Calculated properties

When Zn on Si's site near the interface of pseudomorphic Si0.75Ge0.25 on Si(001) (Si₀.₇₅Ge₀.₂₅ side of interface 1, depth 2.0 Å, 4 Si first neighbours) is calculated with DFT-HSE06 (remark: one site in one model; this method missed its lab check), the Fermi contact coupling of 29Si at the atom carrying the most spin, charge state -1 is -100.5 MHz.
When the product complex of the gas-phase protolysis Ir(MeCp)(chd) + HBr → Ir(chd)Br + MeCpH (singlet; MeCpH: 1-methylcyclopentadiene, chd: 1,3-cyclohexadiene) is calculated with ωB97M-V//ωB97X-D3(BJ) (remark: not checked against measurements), the enthalpy relative to the separated reactants at 298 K is -42.1 kJ mol⁻¹.